Simulation summary

r²SCAN+rVV10 gives the reaction O-HfI3* + NH3 → O-HfI2(NH2)* + HI (co-reactant's ligand exchange; following O-H* + HfI4 → O-HfI3* + HI; the grafted Hf is bonded to one O and one OH of the surface) on hydroxylated α-cristobalite SiO2(101) with 4.9 single silanols per nm² (1.63 nm² slab cell) a length of the new Hf-N bond in the product of 2.03 Å and a length of the new H-O bond in the product of 0.98 Å.
r²SCAN+rVV10 gives the reaction N-H* + HfCl4 → N-HfCl3* + HCl (first ligand exchange) on β-Si3N4(10-10), surface coverage 4.5 NH2 nm⁻² and 4.5 NH nm⁻² (1.32 nm² slab cell) a length of the new Hf-N bond in the product of 2.02 Å.